Calculated properties

* chlorine grain-boundary diffusion along the CSL Σ5 (210)[001] symmetric tilt boundary in face-centred cubic silver: GGA-PBEsol (remark: the same calculation in r2SCAN missed its lab check) Cl_Ag–V_Ag pair migration barrier along [001] 0.45 eV, Cl_Ag–V_Ag pair migration barrier along [1-20] 0.62 eV, migration energy of the Cl interstitial or interstitialcy along [001] 0.28 eV